Simulation summary

Mo2TiSe6 in C2/m, No. 12, in the Zr2TiSe6 lattice / rev-vdW-DF2 / density of states within about 0.2 eV of the Fermi level 0.492 states/eV per atom
NbPdAl in I4mm, No. 107, in the NbPdGa lattice / r2SCAN+SOC / density of states within about 0.2 eV of the Fermi level 0.334 states/eV per atom / mean Fermi velocity 5.278 10⁵ m/s
YScAg in I4mm, No. 107 / HSE06 / density of states within about 0.2 eV of the Fermi level 0.817 states/eV per atom / mean Fermi velocity 3.049 10⁵ m/s
Be5Cu in F-43m, on the lattice of Be5Pd / r2SCAN / density of states within about 0.2 eV of the Fermi level 0.154 states/eV per atom / Drude plasma energy (mean over directions) 6.156 eV / resistivity times mean free path, ρλ (mean over directions) 12.23 10⁻¹⁶ Ω m²
Zr4AuGaN2 in P-6m2, No. 187 / r2SCAN / density of states within about 0.2 eV of the Fermi level 0.414 states/eV per atom
TaPd2Al in P4/mmm, No. 123, -1% equibiaxial strain in (001) / MS0 / density of states within about 0.2 eV of the Fermi level 0.603 states/eV per atom / mean Fermi velocity 5.198 10⁵ m/s / energy relative to the unstrained cell 2.150 meV/atom / mean in-plane stress, positive in tension -2.110 GPa
TiTaNbIr in F-43m, No. 216, (001)-plane biaxial strain: -1.5%, cell clamped out of plane / WC / density of states within about 0.2 eV of the Fermi level 0.706 states/eV per atom / mean Fermi velocity 3.818 10⁵ m/s / energy relative to the unstrained cell 11.87 meV/atom / mean in-plane stress, positive in tension -8.380 GPa
La3Te2S in P-3m1, No. 164 / LDA / density of states within about 0.2 eV of the Fermi level 0.644 states/eV per atom
CsCl-type MnPd, -1.2% equibiaxial strain in (001) / HSE06 (remark: not the ground state) / density of states within about 0.2 eV of the Fermi level 0.309 states/eV per atom / spin polarisation near the Fermi level -11.04 % / largest spin moment on one atom 4.486 μB / mean in-plane stress, positive in tension 1.779 GPa [experiment: unstrained MnPd (CuAuI type, P4/mmm): ordered moment 4.4 μB (for Mn, 298 K, neutron diffraction)]
Ti3Ru4Cu in R-3m / PBEsol / density of states within about 0.2 eV of the Fermi level 0.694 states/eV per atom / shear modulus (Hill average) 95.43 GPa / Young's modulus (Hill average) 251.8 GPa / elastic constant C11 366.1 GPa / elastic constant C12 180.3 GPa / elastic constant C13 153.7 GPa
Sn3Ge2C in I-4m2, No. 119, uniaxial strain ε = +1% along [001] / PBEsol / density of states within about 0.2 eV of the Fermi level 0.174 states/eV per atom / energy relative to the unstrained cell 0.516 meV/atom / uniaxial stress, positive in tension 0.698 GPa
Rh3Ag in Cmmm, No. 65 / LDA / density of states within about 0.2 eV of the Fermi level 1.667 states/eV per atom / mean Fermi velocity 3.099 10⁵ m/s
Ti2PtAg in P4/mmm, No. 123 / PBEsol / density of states within about 0.2 eV of the Fermi level 1.144 states/eV per atom / mean Fermi velocity 3.760 10⁵ m/s / shear modulus (Hill average) 59.88 GPa / Young's modulus (Hill average) 160.7 GPa / elastic constant C11 207.8 GPa / elastic constant C12 137.0 GPa
ScHfIr2 in Fm-3m, No. 225 / HSE06 / density of states within about 0.2 eV of the Fermi level 0.659 states/eV per atom / mean Fermi velocity 5.393 10⁵ m/s
Mn6AlGaN2 in Fm-3m, No. 225 / LDA / density of states within about 0.2 eV of the Fermi level 0.955 states/eV per atom / spin polarisation near the Fermi level -19.64 % / largest spin moment on one atom 1.180 μB
Ta2Mn in P2_1/m, No. 11 / PBEsol / density of states within about 0.2 eV of the Fermi level 0.919 states/eV per atom / shear modulus (Hill average) 54.36 GPa / Young's modulus (Hill average) 151.0 GPa / Poisson's ratio (Hill average) 0.389 / longitudinal speed of sound in a polycrystal 4.444 km/s / transverse speed of sound in a polycrystal 1.898 km/s